Y2Ni3Si6 (P-3m1) by r²SCAN → bulk modulus 133 GPa
potassium nickel(IV) periodate (P312) by r2SCAN+U → bulk modulus 63 GPa
YZr8N9 (I4/mmm) by r²SCAN → bulk modulus 251 GPa
Rh5Si3 (Pbam) by r²SCAN → bulk modulus 209 GPa